| compound | case | method | remark | mean net Bader charge on the cations of cation layer 1 [e] | mean net Bader charge on the cations of cation layer 2 [e] | mean net Bader charge on the cations of cation layer 3 [e] | mean net Bader charge on the cations of cation layer 4 [e] | mean net Bader charge on the cations of cation layer 5 [e] | mean net Bader charge on the cations of cation layer 6 [e] |
|---|---|---|---|---|---|---|---|---|---|
| a shorted capacitor of wurtzite AlN (0001) between WSi2(110) electrodes | 8 cation planes thick, tetragonal WSi2 strained to fit the film, abrupt single-domain model, polarized from bottom to top, with one N moved from the film's outermost layer into the electrode at the bottom interface, one per 75 Å², neutral cell, planes counted from the interface that the polarization points away from | r2SCAN+rVV10 | not checked against measurements; an electrode reconstructed | 2.25 | 2.40 | 2.40 | 2.40 | 2.40 | 2.40 |
| MFM capacitor at V = 0 (film: Pca21 Hf₀.₅Zr₀.₅O₂ (001), both electrodes: IrO₂ (100) with O termination) | 8 cation planes thick, ordered alloy, rutile IrO2 strained to fit the film, abrupt single-domain model, polarization counted from cubic fluorite, with 1/2 O added and 1/2 H added for each outermost cation at its top interface, polarized away from the top interface, planes counted from the interface that the polarization points away from | r2SCAN+rVV10 | not checked against measurements | 2.66 | 2.67 | 2.67 | 2.67 | 2.67 | 2.67 |
| a shorted capacitor of wurtzite Al0.75Y0.25N (0001) between Zr-ended ZrB2(0001) electrodes | 8 cation planes thick, ordered alloy with zigzag chains of the rarer cation, AlB2-type ZrB2 strained to fit the film, abrupt single-domain model, planes counted from the interface that the polarization points away from | r2SCAN+rVV10 | not checked against measurements; the electrode is strained by up to 5.6% | 2.22 | 2.27 | 2.28 | 2.28 | 2.28 | 2.28 |
| MFM capacitor at V = 0 (film: Pca21 ZrO₂ (001), both electrodes: W (110)) | 8 cation planes thick, bcc W strained to fit the film, abrupt single-domain model, polarization counted from cubic fluorite, with 1/2 O removed for each outermost cation at its top interface, polarized away from the top interface, planes counted from the interface that the polarization points away from | r2SCAN+rVV10 | not checked against measurements | 2.33 | 2.67 | 2.68 | 2.68 | 2.68 | 2.68 |
| a shorted capacitor of polar (Pca21) Hf0.5Zr0.5O2 (111) between Ir(111) electrodes | 6 cation planes thick, ordered alloy, fcc Ir strained to fit the film, abrupt single-domain model, polarization counted from cubic fluorite, with 1/2 O removed and 1/2 F added for each outermost cation at its top interface, polarized away from the top interface, planes counted from the interface that the polarization points away from | r2SCAN+rVV10 | not checked against measurements | 2.59 | 2.67 | 2.67 | 2.67 | 2.67 | 2.55 |
| MFM capacitor at V = 0 (film: Pca21 Hf₀.₅Zr₀.₅O₂ (001), both electrodes: TaN (111) with Ta termination) | 8 cation planes thick, ordered alloy, rock-salt TaN strained to fit the film, abrupt single-domain model, polarization counted from cubic fluorite, with 1/2 O removed and 1/2 F added for each outermost cation at its top interface, polarized toward the top interface, planes counted from the interface that the polarization points away from | r2SCAN+rVV10 | not checked against measurements; an electrode reconstructed | 2.32 | 2.66 | 2.67 | 2.67 | 2.67 | 2.67 |
| wurtzite Al₀.₆₇Sc₀.₃₃N(0001) film sandwiched between two Pt(111) electrodes under short-circuit boundary conditions | 8 cation planes thick, ordered alloy with zigzag chains of the rarer cation, fcc Pt strained to fit the film, abrupt single-domain model, polarized from bottom to top, with one N vacancy in the layer of cation plane 7 from the bottom, one per 55 Å², neutral cell, planes counted from the interface that the polarization points away from | r2SCAN+rVV10 | not checked against measurements | 2.23 | 2.23 | 2.23 | 2.23 | 2.23 | 2.22 |
| shorted metal-insulator-metal capacitor with NiAl(110) electrodes and a wurtzite AlN(0001) dielectric | 8 cation planes thick, CsCl-type NiAl strained to fit the film, abrupt single-domain model, polarized from bottom to top, with one N moved from the film's outermost layer into the electrode at the bottom interface, one per 42 Å², neutral cell, planes counted from the interface that the polarization points away from | r2SCAN+rVV10 | not checked against measurements; the electrode is strained by up to 6.0%; an electrode reconstructed | 2.07 | 2.40 | 2.40 | 2.40 | 2.40 | 2.40 |